Simulation summary

amorphous SiO2 with 4.1 OH per nm², reaction O-H* + TiI4 → O-TiI3* + HI, 1.45 nm² cell, gas at 10 Pa by transition-state theory on r2SCAN+rVV10 (remark: this method missed its lab check on sticking probabilities; a lower path may exist; one patch of a glass that a learned potential made; the slab has a lower form) → Arrhenius activation energy of the reaction from the adsorbed state (250 °C) 0.34 eV, log10 of the prefactor of the reaction from the adsorbed state in s⁻¹ (250 °C) 12.3, log10 of the rate constant of the reaction from the adsorbed state in s⁻¹ (250 °C) 9.0, log10 of the reverse rate constant in s⁻¹ (250 °C) 7.2, log10 of the reaction probability per collision (250 °C) -2.6
Si(100)-(2×1) surface with one OH and one H per dimer and all OH groups aligned on one side of the row, reaction O-H* + SiMe3(NMe2) → O-SiMe3* + HNMe2 (SiMe3(NMe2) = (dimethylamino)trimethylsilane), lateral cell area 1.18 nm², under 10 Pa of gas by transition-state theory on optB88-vdW//r2SCAN+rVV10 (remark: r2SCAN+rVV10 missed its lab check on sticking probabilities) → Arrhenius activation energy of the reaction from the adsorbed state (250 °C) 0.62 eV, log10 of the rate constant of the reaction from the adsorbed state in s⁻¹ (250 °C) 5.4, log10 of the reverse rate constant in s⁻¹ (250 °C) -0.5, log10 of the reaction probability per collision (250 °C) -4.1
bare Ru(0001), reaction [C2H3O2]* + MoCl5 → Cl* + [C2H3O2]MoCl4* at a full inhibitor layer of acetic acid (bound by AcOH → C2H3O2* + ½ H2; 7.6 per nm²), less one molecule per cell,, 1.57 nm² cell, gas at 10 Pa by transition-state theory on r2SCAN+rVV10 (remark: not checked against measurements; from a constrained structure, not a true saddle; the adsorbed precursor is ionized, so this holds only at about one per cell; the top may be a constrained point on the way into the layer; with estimated vibrations) → Arrhenius activation energy of the reaction from the adsorbed state (400 °C) 0.58 eV, log10 of the prefactor of the reaction from the adsorbed state in s⁻¹ (400 °C) 12.1, log10 of the rate constant of the reaction from the adsorbed state in s⁻¹ (400 °C) 7.7, log10 of the forward rate per site in s⁻¹, ignoring the reverse reaction (400 °C) 4.1
bare tungsten(110), reaction C4H10O3P* + H2 → BuPO3H2 + H* at a full inhibitor layer of butylphosphonic acid (bound by BuPO3H2 → PC4H10O3* + ½ H2; 5.4 per nm²), lateral cell area 1.48 nm², under 10 Pa of gas by transition-state theory on r2SCAN+rVV10 (remark: this method missed its lab check on layers' densities and losses) → Arrhenius activation energy of the reaction from the adsorbed state (250 °C) 1.46 eV, log10 of the prefactor of the reaction from the adsorbed state in s⁻¹ (250 °C) 13.0, log10 of the rate constant of the reaction from the adsorbed state in s⁻¹ (250 °C) -1.1, log10 of the reverse rate constant in s⁻¹ (250 °C) 9.7, Arrhenius activation energy of desorption of the gaseous product (250 °C) 1.88 eV, log10 of the prefactor of desorption of the gaseous product in s⁻¹ (250 °C) 22.2
amorphous InGaZnO4 with 6.9 OH per nm², reaction [C6H6N]* + MoO2Cl2 → Cl* + [C6H6N]MoO2Cl at a full inhibitor layer of aniline (bound by aniline + OH* → C6H6N* + H2O; 4.3 per nm²), less one molecule per cell,, 1.16 nm² cell, gas at 10 Pa by transition-state theory on r2SCAN+rVV10 (remark: not checked against measurements; an unconfirmed saddle; one patch of a glass that a learned potential made; the slab has a lower form; with estimated vibrations) → Arrhenius activation energy of the reaction from the adsorbed state (400 °C) 0.77 eV, log10 of the prefactor of the reaction from the adsorbed state in s⁻¹ (400 °C) 13.2, log10 of the rate constant of the reaction from the adsorbed state in s⁻¹ (400 °C) 7.4, log10 of the reaction probability per collision (400 °C) -5.0
bare Ge(100) in the p(2×2) buckled-dimer reconstruction, reaction SiH3Me → SiH2Me* + H* (SiH3Me = methylsilane), lateral cell area 1.28 nm², under 10 Pa of gas by transition-state theory on r2SCAN+rVV10 (remark: this method missed its lab check on sticking probabilities; a lower path may exist) → Arrhenius activation energy of the reaction from the adsorbed state (250 °C) 0.58 eV, log10 of the prefactor of the reaction from the adsorbed state in s⁻¹ (250 °C) 12.3, log10 of the rate constant of the reaction from the adsorbed state in s⁻¹ (250 °C) 6.8, log10 of the reverse rate constant in s⁻¹ (250 °C) -3.6, log10 of the forward rate per site in s⁻¹, ignoring the reverse reaction (250 °C) 0.1
amorphous Al2O3 with 7.2 OH/nm², reaction O-H* + BuCN → O-(BuCN·H)* (BuCN = pentanenitrile), lateral cell area 1.11 nm², under 10 Pa of gas by transition-state theory on HSE06-D3(BJ)//r2SCAN+rVV10 (remark: r2SCAN+rVV10 missed its lab check on sticking probabilities; a higher saddle may lie on the way; one patch of a glass that a learned potential made; the slab has a lower form) → Arrhenius activation energy of the reaction from the adsorbed state (250 °C) 1.32 eV, log10 of the rate constant of the reaction from the adsorbed state in s⁻¹ (250 °C) -1.1, log10 of the reverse rate constant in s⁻¹ (250 °C) 3.6, log10 of the forward rate per site in s⁻¹, ignoring the reverse reaction (250 °C) -4.2
a-Si3N4 slab terminated by NH2 (4.3 nm⁻²) and NH (4.3 nm⁻²), reaction Ru(tmm)(CO)3 → Ru(tmm)(CO)2* + CO (Ru(tmm)(CO)3 = tricarbonyl(trimethylenemethane)ruthenium) at a full inhibitor layer of HCOOH (bound by HCOOH + NH2* → CHO2* + NH3; 4.3 per nm²), lateral cell area 1.16 nm², under 10 Pa of gas by transition-state theory on r2SCAN+rVV10 (remark: not checked against measurements; an unconfirmed saddle; its edge-sharing tetrahedra may be unusually reactive; one patch of a glass that a learned potential made; the slab has a lower form; with estimated vibrations) → Arrhenius activation energy of the reaction from the adsorbed state (250 °C) 1.76 eV, log10 of the prefactor of the reaction from the adsorbed state in s⁻¹ (250 °C) 13.5, log10 of the rate constant of the reaction from the adsorbed state in s⁻¹ (250 °C) -3.5, log10 of the reverse rate constant in s⁻¹ (250 °C) 6.8, log10 of the reaction probability per collision (250 °C) -16.1
amorphous HfO2 with 6.7 OH/nm², reaction MoF6 → MoF5* + F* (with one of the surface's O pulled off it and onto the Mo in the product's settled form), lateral cell area 1.19 nm², under 10 Pa of gas by transition-state theory on optB88-vdW//r2SCAN+rVV10 (remark: r2SCAN+rVV10 missed its lab check on sticking probabilities; a higher saddle may lie on the way; includes a rearrangement of the surface; one patch of a glass that a learned potential made; other bonds change too) → Arrhenius activation energy of the reaction from the adsorbed state (250 °C) 0.51 eV, log10 of the rate constant of the reaction from the adsorbed state in s⁻¹ (250 °C) 7.4
amorphous Ta2O5 at a coverage of 4.7 OH/nm² after conversion of one O-H* site to O-Ru(EtCp)* by Ru(EtCp)₂ with release of EtCpH, reaction Ru(EtCp)* + H2 → RuH(EtCp)* + H* (with that H on an atom that held the fragment), lateral cell area 1.27 nm², under 10 Pa of gas by transition-state theory on r2SCAN+rVV10 (remark: not checked against measurements; one patch of a glass that a learned potential made; the adsorbed molecule has a nearly broken bond; the slab has a lower form) → Arrhenius activation energy of the reaction from the adsorbed state (250 °C) 1.22 eV, log10 of the prefactor of the reaction from the adsorbed state in s⁻¹ (250 °C) 13.0, log10 of the rate constant of the reaction from the adsorbed state in s⁻¹ (250 °C) 1.2, log10 of the forward rate per site in s⁻¹, ignoring the reverse reaction (250 °C) -5.1
clean TiN(100), reaction Ru(EtCp)2 → C14H17Ru* + H* (by C-H scission, on the surface's metal atoms; Ru(EtCp)2 = bis(ethylcyclopentadienyl)ruthenium) at a full inhibitor layer of hexamethyldisilazane (bound by SiMe3(NHSiMe3) → Si2C6H18N* + ½ H2; 1.7 per nm²), less one molecule per cell,, lateral cell area 1.78 nm², under 10 Pa of gas by transition-state theory on rev-vdW-DF2//r2SCAN+rVV10 (remark: not checked against measurements; from a constrained structure, not a true saddle; with estimated vibrations) → Arrhenius activation energy of the reaction from the adsorbed state (250 °C) 0.93 eV, log10 of the rate constant of the reaction from the adsorbed state in s⁻¹ (250 °C) 4.6, log10 of the reaction probability per collision (250 °C) -3.9
bare copper(111), reaction Ru(EtCp)2 → C14H17Ru* + H* (by C-H scission; Ru(EtCp)2 = bis(ethylcyclopentadienyl)ruthenium) at a full inhibitor layer of butylphosphonic acid (bound by BuPO3H2 → PC4H10O3* + ½ H2; 5.4 per nm²), less one molecule per cell,, lateral cell area 1.48 nm², under 10 Pa of gas by transition-state theory on rev-vdW-DF2//r2SCAN+rVV10 (remark: not checked against measurements; an unconfirmed saddle; the inhibitors move aside, over an unknown barrier; the reference layer relaxed to a lower form; with estimated vibrations) → Arrhenius activation energy of the reaction from the adsorbed state (250 °C) 2.76 eV, log10 of the rate constant of the reaction from the adsorbed state in s⁻¹ (250 °C) -12.7, log10 of the reverse rate constant in s⁻¹ (250 °C) 10.4, log10 of the reaction probability per collision (250 °C) -27.8
bare molybdenum(110), reaction Mo(cht)(CO)3 → Mo(cht)(CO)2* + CO* (Mo(cht)(CO)3 = tricarbonyl(cycloheptatriene)molybdenum) at a full inhibitor layer of aniline (bound by aniline → C6H6N* + ½ H2; 2.6 per nm²), less one molecule per cell,, lateral cell area 1.54 nm², under 10 Pa of gas by transition-state theory on optB88-vdW//r2SCAN+rVV10 (remark: not checked against measurements; a spectator ligand has slipped on or left its metal; an unconfirmed saddle; with estimated vibrations) → Arrhenius activation energy of the reaction from the adsorbed state (250 °C) 1.20 eV, log10 of the rate constant of the reaction from the adsorbed state in s⁻¹ (250 °C) 1.6, log10 of the reverse rate constant in s⁻¹ (250 °C) 12.5, log10 of the forward rate per site in s⁻¹, ignoring the reverse reaction (250 °C) 1.6
bare cobalt(0001), reaction CoCp2 → Co(C5H5)* + C5H5* (CoCp2 = bis(cyclopentadienyl)cobalt) at a full inhibitor layer of aniline (bound by aniline → C6H6N* + ½ H2; 2.0 per nm²), less one molecule per cell,, lateral cell area 1.47 nm², under 10 Pa of gas by transition-state theory on rev-vdW-DF2//r2SCAN+rVV10 (remark: not checked against measurements; from a constrained structure, not a true saddle; with estimated vibrations) → Arrhenius activation energy of the reaction from the adsorbed state (250 °C) 0.62 eV, log10 of the rate constant of the reaction from the adsorbed state in s⁻¹ (250 °C) 5.2, log10 of the reverse rate constant in s⁻¹ (250 °C) -3.6, log10 of the reaction probability per collision (250 °C) -2.4
Cu2O(100) with 5.6 bridging OH/nm² (model of native copper oxide), reaction Ru(C6H6)(chd) → C12H13Ru* + H* (by C-H scission, and then H2O leaves to the gas, taking the surface's OH with it; Ru(C6H6)(chd) = (benzene)(1,3-cyclohexadiene)ruthenium), lateral cell area 1.43 nm², under 10 Pa of gas by transition-state theory on r2SCAN+rVV10 (remark: this method missed its lab check on sticking probabilities; a lower path may exist) → Arrhenius activation energy of the reaction from the adsorbed state (250 °C) 1.45 eV, log10 of the prefactor of the reaction from the adsorbed state in s⁻¹ (250 °C) 13.3, log10 of the rate constant of the reaction from the adsorbed state in s⁻¹ (250 °C) -0.7, log10 of the reverse rate constant in s⁻¹ (250 °C) -0.7, log10 of the reaction probability per collision (250 °C) -9.7
monoclinic ZrO2(-111), hydroxylated (4.5 bridging OH per nm²), reaction MoCl5 → MoCl4* + Cl* at a full inhibitor layer of trimethoxy(propyl)silane (bound by Si(nPr)(OMe)3 + H* → SiC5H13O2* + CH4O; 2.3 per nm²), lateral cell area 1.33 nm², under 10 Pa of gas by transition-state theory on r2SCAN+rVV10 (remark: not checked against measurements; a higher saddle may lie on the way; from a constrained structure, not a true saddle; with estimated vibrations) → Arrhenius activation energy of the reaction from the adsorbed state (400 °C) 2.78 eV, log10 of the prefactor of the reaction from the adsorbed state in s⁻¹ (400 °C) 12.4, log10 of the rate constant of the reaction from the adsorbed state in s⁻¹ (400 °C) -8.4, log10 of the reaction probability per collision (400 °C) -22.4